- Zr4Rh3Co [Pm]: r2SCAN meta-GGA a 5.243 angstrom, lattice parameter b 4.411 angstrom, lattice parameter c 6.088 angstrom, ρ 8.640 g/cm^3, average nearest-neighbour interatomic distance 2.592 angstrom, average nearest-neighbor distance around Rh (CN = 11) 2.866 angstrom
- MoReS$_{3}$Te [Pm], substitutional P on the S site (PS) (site 1 of 3), 8.33% P doping: r2SCAN+D3(BJ) a 5.548 angstrom, lattice parameter b 3.305 angstrom, lattice parameter c 6.705 angstrom, ⟨d$_{NN}$⟩ (dopant site, 3-fold coordination) 2.418 angstrom, per-atom volume change ΔV/V$_{0}$ 0.762 %
- Rb2NiF4 [I4/mmm]: GGA-PBEsol a 4.061 angstrom, lattice parameter c 13.60 angstrom; vs observed: a = 4.087, c = 13.71 Å (tetragonal, X-ray powder diffraction)
- Mn2Co3Si [Cmmm], Ge substituting for Si, 1 in 6: r2SCAN meta-GGA a 3.982 angstrom, lattice parameter b 12.01 angstrom, lattice parameter c 5.636 angstrom, ⟨d$_{NN}$⟩ (dopant site, 8-fold coordination) 2.434 angstrom, per-atom volume change ΔV/V$_{0}$ 0.705 %
- Hf$_{4}$SnSe$_{8}$Te$_{2}$ [P3m1], substitutional Br on the Te site (BrTe) (site 1 of 2), site fraction 1/6: r2SCAN+D3(BJ) a 3.796 angstrom, lattice parameter c 31.70 angstrom, ⟨d$_{NN}$⟩ (dopant site, 3-fold coordination) 2.810 angstrom, per-atom volume change ΔV/V$_{0}$ -0.610 %
- ThOs2 [Fd-3m], Cu substituting for Os, 1 in 16: r2SCAN meta-GGA a 7.680 angstrom, ⟨d$_{NN}$⟩ (dopant site, 6-fold coordination) 2.703 angstrom, per-atom volume change ΔV/V$_{0}$ -0.554 %
- MgZr$_{2}$In$_{5}$ intermetallic [Pbam]: r2SCAN meta-GGA a 6.260 angstrom, lattice parameter b 12.55 angstrom, lattice parameter c 4.446 angstrom
- NbMo [Fd-3m]: r2SCAN meta-GGA a 6.433 angstrom, ρ 9.426 g/cm^3, average nearest-neighbour interatomic distance 2.785 angstrom, minimum distance between any two atoms 2.785 angstrom
- Sn$_{2}$PtS$_{3}$Se$_{3}$ [P3m1], substitutional P on the Se site (PSe) (site 1 of 3), site fraction 1/12: r2SCAN+D3(BJ) a 3.690 angstrom, lattice parameter c 17.50 angstrom, ⟨d$_{NN}$⟩ (dopant site, 3-fold coordination) 2.614 angstrom, per-atom volume change ΔV/V$_{0}$ -0.505 %
- hafnium zirconium titanium nitride Hf$_{2}$ZrTi$_{3}$N$_{6}$ [P3m1], substitutional Ta on the Hf site (TaHf) (site 2 of 2), site fraction 1/8: r2SCAN meta-GGA a 3.045 angstrom, lattice parameter c 15.86 angstrom, ⟨d$_{NN}$⟩ (dopant site, 6-fold coordination) 2.195 angstrom, per-atom volume change ΔV/V$_{0}$ -0.480 %
- GdWO4Cl [C2/m], Br substituting for Cl, 1 in 4: GGA-PBEsol a 10.36 angstrom, lattice parameter b 7.329 angstrom, lattice parameter c 6.876 angstrom, ⟨d$_{NN}$⟩ (dopant site, 2-fold coordination) 2.883 angstrom, per-atom volume change ΔV/V$_{0}$ 0.583 %
- In$_{4}$Ga$_{4}$P$_{7}$As [Cm], substitutional Mg on the In site (MgIn) (site 3 of 4), 12.5% Mg doping: r2SCAN meta-GGA a 13.47 angstrom, lattice parameter b 4.004 angstrom, lattice parameter c 13.96 angstrom, ⟨d$_{NN}$⟩ (dopant site, 4-fold coordination) 2.489 angstrom, per-atom volume change ΔV/V$_{0}$ -0.522 %
- YCu$_{4}$Ga$_{6}$ intermetallic [P-6m2], substitutional Ge on the Ga site (GeGa) (12-fold site), site fraction 1/18: r2SCAN meta-GGA a 7.032 angstrom, lattice parameter c 3.957 angstrom, ⟨d$_{NN}$⟩ (dopant site, 12-fold coordination) 2.835 angstrom, per-atom volume change ΔV/V$_{0}$ 0.363 %
- As$_{2}$Sb$_{2}$Se$_{3}$ [C2/m]: rVV10 a 6.988 angstrom, lattice parameter b 4.049 angstrom, lattice parameter c 13.43 angstrom, ρ 5.596 g/cm^3, average nearest-neighbour interatomic distance 2.810 angstrom, average nearest-neighbor distance around Se (CN = 6) 3.078 angstrom
- Cu$_{13}$Zn$_{3}$ intermetallic [P-6m2], substitutional Cd on the Zn site (CdZn) (site 2 of 2), site fraction 1/9: r2SCAN meta-GGA a 5.129 angstrom, lattice parameter c 8.373 angstrom, ⟨d$_{NN}$⟩ (dopant site, 12-fold coordination) 2.630 angstrom, per-atom volume change ΔV/V$_{0}$ 1.182 %
- 6H-Ba$_{4}$Ta$_{2}$O$_{9}$ [P6$_{3}$/m], substitutional Br on the O site (BrO) (4-fold site), site fraction 1/18: HSE06 hybrid DFT a 6.091 angstrom, lattice parameter c 17.11 angstrom, ⟨d$_{NN}$⟩ at the dopant site 2.884 angstrom, per-atom volume change ΔV/V$_{0}$ 3.638 %